At the HSE level, Nb substituting for Ti in TiTaCr4 [F-43m] (1 in 4) shows a density of states within about 0.4 eV of the Fermi level of 0.442 states/eV per atom.
At the rev-vdW-DF2 level, a Se dopant on a Ru site (SeRu) in Ca2Ru2O7 [I4_1/amd, tetragonal] (1 in 8) shows a density of states within about 0.4 eV of the Fermi level of 0.666 states/eV per atom.